{"formula": "Ti–O bond cleavage by HF in the titanium silicate cluster model Ti(OH)₃-OSi(OH)₃ in aqueous solution", "case": "3 extra explicit H2O, [etchant] = 1 M, incoming ligand coordinates to the metal first", "xc": "PBE0-D3(BJ)/SMD//B3LYP-D4", "remark": "this method missed its lab check; the change with temperature is unreliable; the metal has fewer neighbors than in many solids, so may react far more easily than its film; the metal may hold too few waters; ωB97M-V's barriers on metals are below measured ones; forms with a further bridge, which can be much lower, were left out", "log10 of the Eyring rate constant per bond (s⁻¹) at 80 °C and 1 M etchant": 8.0}
{"formula": "a-InGaO (In:Ga = 1:2)", "case": "O atom (bonded to 2 In and 1 Ga; 2.71 Å from the defect) at interstitial H (charge -1; as H on metal; nearest metals In at 1.8 Å, In at 2.0 Å, Ga at 2.8 Å, In at 3.0 Å and In at 3.6 Å)", "xc": "HSE06 on r2SCAN geometries", "remark": "such values missed their lab check; a learned potential made the glass; usually not the lowest form at this charge; includes a lasting rearrangement of the glass", "oxygen-17 quadrupolar coupling C_Q [MHz]": 4.28}